First-principles data

| Formula | Symmetry | Functional | Remark | Energy of mixing from CdSnAs2 and CdGeAs2 in the I-42d structure [meV/atom] |
|---|---|---|---|---|
| Cd2SnGeAs4 | C2 | DFT-HSE06 | doubtful: it includes the strain energy of another functional's geometry | 2.747 |
| Cd4Sn3GeAs8 | C2 | MS-PBEl | - | 5.110 |